DFT results

rVV10 predicts that TaNbTe4 (R3m, no. 160) has a lowest zone-centre optic mode frequency (negative when imaginary) of 23.00 cm^-1.

PBEsol gives BaSrCa2P2O (I4mm, no. 107) a lowest zone-centre optic mode frequency (negative when imaginary) of 80.62 cm^-1.

Experimentally, GaF3 (R-3c) has a refractive index of 1.438 (at 589 nm). PBEsol predicts that rhombohedral GaF3 has a lowest zone-centre optic mode frequency (negative when imaginary) of 132.4 cm^-1, an average electronic part of the relative permittivity of 2.343, a directionally averaged long-wavelength refractive index of 1.531 and a linear birefringence (e-ray index minus o-ray index) of 0.010.

Stillinger-Weber (force field) predicts that CdHgZn2S4 (Pm, no. 6) has a lowest zone-centre optic mode frequency (negative when imaginary) of 70.12 cm^-1.